Simulation summary

At the r2SCAN+D4 level, LaSbTe (space group Pnma) shows a volume of 31.4 Å³/atom.
At the r2SCAN+rVV10 level, CsK2BP2 (space group #139) shows a formation energy of -0.49 eV/atom.
At the PBEsol level, CaRhSi2 (space group #11) shows a volume of 17.7 Å³/atom.
According to r2SCAN+rVV10, TlAlTe2 (space group #140) has a formation energy of -0.55 eV/atom.